{"compound": "WMoRu5Cu", "space_group": "Amm2", "method": "SevenNet-0 (machine-learned potential)", "bulk modulus B0 [GPa]": 279}
{"compound": "HfRhP", "space_group": "P-62m", "method": "WC", "D(E) averaged from about 0.2 eV below to about 0.2 eV above EF [states/eV per atom]": 0.410}
{"compound": "InAl2As3", "space_group": "I-4m2", "system": "at the lattice parameters of InAl2P3", "method": "HSE06", "theoretical bandgap [eV]": 1.9}
{"compound": "ZnAl2SnN4", "space_group": "I-42m", "method": "HSE06", "theoretical bandgap [eV]": 2.9}
{"compound": "B2 TiRe", "method": "HSE06", "theoretical bandgap [eV]": 0.0}
{"compound": "Na2MgSnSe4", "space_group": "I-4", "method": "DD-RSH-CAM", "theoretical bandgap [eV]": 3.5}
{"compound": "ordered MoSSe0.5Te0.5", "space_group": "Cm", "method": "r2SCAN+D3(BJ)", "E_form [eV atom⁻¹]": -0.8}
{"compound": "BaMgSbH", "space_group": "P3m1", "method": "PET-OMat-S (machine-learned potential)", "remark": "without LO-TO splitting", "maximum zone-center phonon frequency (no LO-TO splitting) [cm^-1]": 986}
{"compound": "Ti4NbCo", "space_group": "P4/mmm", "system": "+6.75% shear strain between [001] and [100]", "method": "MACE-MPA-0 (machine-learned potential)", "energy relative to the unstrained structure [meV atom⁻¹]": 7.203, "stress in shear [GPa]": 2.313}
{"compound": "YNi3Cu2", "space_group": "P6/mmm", "method": "MACE-MPA-0 (machine-learned potential)", "remark": "without LO-TO splitting", "maximum zone-center phonon frequency (no LO-TO splitting) [cm^-1]": 277}
{"compound": "NbW3RuC5", "space_group": "P3m1", "method": "PET-OMat-S (machine-learned potential)", "Voigt–Reuss–Hill shear modulus [GPa]": 203.5, "modulus of elasticity (Hill average) [GPa]": 508.3, "elastic stiffness coefficient c11 [GPa]": 585.5, "elastic stiffness coefficient c12 [GPa]": 198.0, "elastic stiffness coefficient c13 [GPa]": 170.1, "elastic stiffness coefficient c33 [GPa]": 809.4}
{"compound": "TiPtSSe3", "space_group": "Pm", "method": "BEEF-vdW", "remark": "without LO-TO splitting", "maximum zone-center phonon frequency (no LO-TO splitting) [cm^-1]": 401}
{"compound": "In3Ga2AlP6", "space_group": "Pmm2", "method": "PBEsol", "remark": "without LO-TO splitting", "maximum zone-center phonon frequency (no LO-TO splitting) [cm^-1]": 427}
{"compound": "BAl4As4Sb", "space_group": "Imm2", "method": "PET-MAD-S 1.6+D3(BJ) (machine-learned potential)", "Voigt–Reuss–Hill shear modulus [GPa]": 42.67, "modulus of elasticity (Hill average) [GPa]": 107.4, "Poisson's ratio (Hill)": 0.259, "theoretical Vickers hardness (Hv, empirical model) [GPa]": 6.443, "longitudinal wave speed cL in a polycrystal [km/s]": 5.651, "transverse sound velocity vt of the polycrystalline aggregate [km/s]": 3.223}
{"compound": "Pt5S3Se5Te2", "space_group": "P3m1", "method": "rVV10", "D(E) averaged from about 0.4 eV below to about 0.4 eV above EF [states/eV per atom]": 0.318, "Voigt–Reuss–Hill shear modulus [GPa]": 24.77, "modulus of elasticity (Hill average) [GPa]": 63.58, "elastic stiffness coefficient c11 [GPa]": 148.8, "elastic stiffness coefficient c12 [GPa]": 51.20, "elastic stiffness coefficient c13 [GPa]": 31.41}
{"compound": "CsRbAuSb", "space_group": "P21/m", "method": "B3LYP", "theoretical smallest valence-to-conduction band gap at the same k-point [eV]": 1.951}
{"compound": "ordered Nb0.5Ta0.5Al", "space_group": "Cmmm", "method": "HSE06", "E_form [eV atom⁻¹]": -0.3}
{"compound": "Ta2V2CN3", "space_group": "Pmm2", "method": "MACE-MPA-0 (machine-learned potential)", "remark": "without LO-TO splitting", "maximum zone-center phonon frequency (no LO-TO splitting) [cm^-1]": 535}
{"compound": "EuInAlGe2", "space_group": "P3m1", "method": "r²SCAN", "E_form [eV atom⁻¹]": -0.4}
{"compound": "SnTiS2Se2", "space_group": "P3m1", "method": "SCAN0", "theoretical smallest valence-to-conduction band gap at the same k-point [eV]": 1.787}
{"compound": "Ta2Zr2Ru", "space_group": "I4/mmm", "method": "MACE-MPA-0 (machine-learned potential)", "Voigt–Reuss–Hill shear modulus [GPa]": 44.09, "modulus of elasticity (Hill average) [GPa]": 118.0, "elastic stiffness coefficient c11 [GPa]": 228.3, "elastic stiffness coefficient c12 [GPa]": 91.04, "elastic stiffness coefficient c13 [GPa]": 100.7, "elastic stiffness coefficient c33 [GPa]": 119.2}
{"compound": "Lu2N", "space_group": "R-3m", "method": "r2SCAN+D3(BJ)", "wavenumber of the lowest-lying optical phonon at the Brillouin zone centre (negative if imaginary) [cm^-1]": 32.85}
{"compound": "LaY2Cd", "space_group": "Pmm2", "method": "r²SCAN", "remark": "without LO-TO splitting", "maximum zone-center phonon frequency (no LO-TO splitting) [cm^-1]": 138}
{"compound": "In4BiSb2Se", "space_group": "I-42m", "system": "(100) in-plane biaxial strain of +2%, no out-of-plane cell relaxation", "method": "PET-OMAD-S (machine-learned potential)", "energy relative to the unstrained structure [meV atom⁻¹]": 6.931, "mean in-plane normal stress in the tension-positive convention [GPa]": 1.466}
{"compound": "InGaAsBi", "space_group": "P3m1", "method": "PBEsol", "remark": "without LO-TO splitting", "maximum zone-center phonon frequency (no LO-TO splitting) [cm^-1]": 233}
{"compound": "PtNiSi", "space_group": "F-43m", "method": "PBEsol+DMFT", "largest lasting magnetic moment of any d shell in the paramagnetic regime [Bohr magnetons]": 0.073, "largest instantaneous d-shell magnetic moment [Bohr magnetons]": 0.970, "QP mass enhancement": 1.190}
{"compound": "MgZrCo4", "space_group": "F-43m", "method": "EAM (force field)", "remark": "without LO-TO splitting", "maximum zone-center phonon frequency (no LO-TO splitting) [cm^-1]": 362}
{"compound": "Mg3PbSe4", "space_group": "I-42m", "method": "PET-OMAD-S (machine-learned potential)", "wavenumber of the lowest-lying optical phonon at the Brillouin zone centre (negative if imaginary) [cm^-1]": 47.08}
{"compound": "B2AsP", "space_group": "R3m", "system": "periodic 4/4 multilayer", "method": "HSE06", "theoretical bandgap [eV]": 1.6}
{"compound": "Rb2AcBiS4", "space_group": "P2/m", "method": "r²SCAN", "average volume per atom [A^3/atom]": 31}
{"compound": "SrY3Zn2", "space_group": "P4/mmm", "system": "at the lattice parameters of SrCa3Zn2", "method": "WC", "theoretical bandgap [eV]": 0.0}
{"compound": "In2O3", "space_group": "P63/mmc", "system": "at a pressure of 4 GPa", "method": "HSE06", "wavenumber of the lowest-lying optical phonon at the Brillouin zone centre (negative if imaginary) [cm^-1]": 69.92}